{"formula": "β-molybdenum disilicide (0001) surface", "sg": "P6222", "case": "11.0 Å thick film", "xc": "HSE06", "calculated band gap [eV]": 0.0}
{"formula": "lautite (CuAsS)", "case": "(010) face, 5.6 Å thick film", "xc": "PBE", "remark": "doubtful: it includes the strain energy of another functional's geometry", "surface energy [J/m2]": 0.5}
{"formula": "Al2AsBi", "sg": "P3m1", "case": "As_{i}^× defect, vs. pure elements, 36 atoms/cell", "xc": "AM05", "remark": "doubtful: it includes the strain energy of another functional's geometry", "formation energy [eV]": 1.0}
{"formula": "C15 HfFe2", "sg": "Fd-3m", "case": "Mo_{Fe} defect, substitution level 1/16", "xc": "r2SCAN", "density of states within about 0.4 eV of the Fermi level [states/eV per atom]": 0.532, "spin polarisation near the Fermi level [%]": 3.92, "net spin moment of the cell [μB]": 26.98, "largest spin moment on one atom [μB]": 2.405}